At the HSE06+D3 level, W$_{18}$O$_{49}$ [P2/m] shows a spin magnetic moment of W of 0.08 μB. At the DFT (LDA) level, Mo$_2$Bi$_2$O$_9$ [P2$_1$/c] (remark: without LO-TO splitting) shows a highest-frequency Γ mode without LO–TO splitting of 912 cm⁻¹. In the lab, PbO2 (P42/mnm) shows a formation enthalpy of -66.3 kcal/mol, or -0.958 eV/atom (298 K). At the MACE-MPA-0 (a learned potential that was trained on PBE), at its own relaxed structure and not DFT's level, β-PbO2 [P42/mnm] shows a formation energy per atom of -0.76 eV per atom. At the r2SCAN, corrected for spin-orbit coupling level, WZnBa$_2$O$_6$ [Fm$\bar{3}$m] shows a calculated smallest direct gap of 3.52 eV.